H interstitial in low-density amorphous InGaZnO₄ (5.24 g/cm³), simulation cell of 168 atoms, sample ID 7, Fermi level at the conduction band bottom, energies vs. ½H₂ by DD-PBE0 (remark: a learned potential made the glass; not checked against measurements) => defect formation energy at the lowest-energy site, q = +1 -0.27 eV, energy of formation at the most favourable site (charge -1, only the hydride included at -1) -0.15 eV